Calculated properties

Q: What does r2SCAN meta-GGA give for La4CoSn (F-43m)?
A: The formation energy per atom is -0.3 eV atom⁻¹.